Calculated properties

crystal  space group  system  functional  remark  result  experiment
Nb₃Pd₂(101)  I4/mmm, #139  8.3 Å thick film  optB88-vdW  -  density of states within about 0.2 eV of the Fermi level 1.035 states/eV per atom  -
CuO₄Ru  Pnc2, #30  Ti incorporated on the Ru sublattice, 1/4 substitution  HSE06  doubtful: the cells may be in different spin or electronic states, so their differences needn't come from the stated change  net spin moment of the cell 2 μB  -
Cu₂S₂SeSn(110)  Cmc2₁, #36  11.6 Å thick film  HSE06  -  computed band gap 0.6 eV  -
Ge₂Ti₂V  P4/mbm, #127  neutral Ti on the Ge site, 30 atoms/cell  HISS  -  density of states within about 0.4 eV of the Fermi level 0.426 states/eV per atom  -
cubic diindium trioxide  -  -  MS0  -  computed widest gap near the Fermi level 1.530 eV; computed gap between filled and empty levels 1.530 eV  band gap 2.9 eV (bixbyite)
Cr3Pd2  -  (110) film, about 8 Å thick, with Fe for the outermost Cr  PBEsol  doubtful  mean distance to the nearest neighbour 2.432 Å; height between the outermost atoms 5.840 Å; distance from a replaced site to the nearest atom of the rest of the film 2.389 Å  -
diiron silicide (Fe₂Si)  P3̄m1, #164  Pd incorporated on the Si sublattice, 1/12 substitution  rMGGAC  -  density of states within about 0.4 eV of the Fermi level 0.717 states/eV per atom; spin polarisation near the Fermi level -40.43 %; net spin moment of the cell 49.08 μB; largest spin moment on one atom 2.739 μB  -
Al₃BaGa₄  P4/mmm, #123  -  PET-OMAD-S (machine-learned potential)  -  bulk modulus 56 GPa  -
Ru₂V₃W  -  (010)-oriented slab, ~13 Å thick ({110} of the parent cubic lattice), outermost Ru replaced by Mn  HSEsol  -  density of states within about 0.2 eV of the Fermi level 0.531 states/eV per atom  -
C₂Ge₇Si₇  Cm, #8  neutral missing Ge atom (site 3 of 7), 32-atom host supercell, chemical potentials taken from the elemental phases  HSE06  doubtful: it includes the strain energy of another functional's geometry  formation energy 1.9 eV  -
BaSb₂Zn₂(112̄0)  P3̄m1, #164  9.1 Å thick film  MACE-MPA-0 (machine-learned potential)  -  surface energy 0.4 J/m2  -
Nb2CN  P3m1  (11-20) surface, 7.7 Å film  PBEsol  -  work function 3.8 eV  -